Computed values

Task: estimate the DD-PBE0 on HSE06 geometries result for the Ti_Al defect in wurtzite AlN (charge -1, spin 1, about C3v symmetry, nucleus: N with 4 Al at 1.89 Å, 4.26 Å from the atom with the most spin, mean of 6 alike).
Answer: a_iso(¹⁴N) 0.42 MHz, nitrogen-14 anisotropic hyperfine parameter (A∥ − a)/2 0.07 MHz, ¹⁴N quadrupole coupling constant e²qQ/h -0.18 MHz and Voronoi atomic spin population ρ 0.002 electrons